Computed values

| formula | symmetry | system | theory | remark | isotropic part of the ¹¹⁵In hyperfine interaction [MHz] | anisotropic ¹¹⁵In hyperfine interaction constant b (A∥ = a + 2b) [MHz] |
|---|---|---|---|---|---|---|
| InGaZnO4 | P2/m | vacancy of In, Ga and Zn ordered in rows, charge -2, spin 1/2, on the In site with 6 O at a mean 2.19 Å, about Cs symmetry, nucleus: In with 6 O at 2.13 to 2.23 Å, 5.07 Å from the atom with the most spin, mean of 2 alike | DD-PBE0 on HSE06 geometries | the isotropic part lacks core polarization | -6.11 | 0.24 |